Simulation summary

| compound | symmetry | case | method | result |
|---|---|---|---|---|
| Ca4Sn2N | I41/amd | 119Sn Mössbauer spectrum | DFT (r2SCAN) | δ(Sn) relative to CaSnO3 or SnO2 2.02 mm/s; Sn quadrupole splitting 2.01 mm/s; tin electric field gradient (Vzz) -24.2 ×10²¹ V/m²; electric field gradient asymmetry η at the tin nucleus 0.10 |
| La2SiO7C | P-1 | - | r2SCAN shifted to the HSE06 gap | direct absorption edge (α = 1 μm⁻¹) 6.65 eV; computed absorption edge offset above Eg 0.34 eV; direct absorption edge (α = 10 μm⁻¹) 7.02 eV; coefficient of direct absorption for 589 nm light 0.00 per μm; photovoltaic efficiency limit of a 0.5 μm film from direct optical transitions 0.0 % |
| C5H9NO6S | P-1 | - | r2SCAN+rVV10 | computed electronic band gap 3.4 eV |
| SnAl3Zn4La2 | P-4m2 | - | DFT (r2SCAN) | average volume per atom 21 A^3/atom |